DFT results

Si–N bond cleavage in Si(NH2)3-N(CH3)SiH3 (a cluster model of SiCN) by H3PO4 in aqueous solution, extra explicit waters: 3, etchant: 1 M, mechanism: associative
functional: LC-ωPBE-D3(BJ)/SMD//B3LYP-D4
remark: this method missed its lab check; probably overstates the barrier, as another protonated group would leave first; ωB97M-V's Si-N barriers are far below those from measured etch rates
Gibbs energy barrier at 25 °C (largest rise from the reactants or any minimum reached first, even off the path): 60.5 kJ/mol
log10 of the Eyring rate per bond in s⁻¹ (25 °C, 1 mol/L of etchant): 2.2

the aqueous oxidation of the Ge-Si bond of GeH(SiH3)2-SiH3 (a cluster model of SiGe) by H2O2 with HCl, 3 further explicit waters, etchant at 1 mol/L, its parts already together, one-step oxidation
functional: ωB97M-V/C-PCM//B3LYP-D4
remark: this method missed its lab check; another saddle is lower in this method; ωB97M-V's barriers for Ge and SiGe are far above those from measured etch rates
Gibbs energy barrier at 25 °C (largest rise from the reactants or any minimum reached first): 151.5 kJ/mol
log10 of the Eyring rate per bond in s⁻¹ (25 °C, 1 mol/L of preassociated etchant): -13.7

Al–N bond cleavage in AlCl2(H2O)-NH2 (a cluster model of AlN) by HBr in aqueous solution, microsolvated by 3 additional H2O, c(preassociated etchant) = 1 mol/L, entering ligand first adds to the metal center
functional: PBE0-D3(BJ)/SMD//B3LYP-D4
remark: this method missed its lab check; the metal has fewer neighbors than in many solids, so may react far more easily than its film; the metal may hold too few waters; ωB97M-V's barriers on metals are below measured ones
Gibbs energy barrier at 25 °C (largest rise from the reactants or any minimum reached first): 92.3 kJ/mol
log10 of the Eyring rate per bond in s⁻¹ (25 °C, 1 mol/L of preassociated etchant): -3.4

the aqueous cleavage of the Si-H bond of Si(SiH3)2(OH)-H (a cluster model of silicon) by HF with H3O⁺, 3 further explicit waters, etchant at 1 mol/L, its parts already together, associative path
functional: ωB97M-V/SMD//B3LYP-D4
remark: this method missed its lab check
Gibbs energy barrier at 25 °C (largest rise from the reactants or any minimum reached first): 67.3 kJ/mol
log10 of the Eyring rate per bond in s⁻¹ (25 °C, 1 mol/L of preassociated etchant): 1.0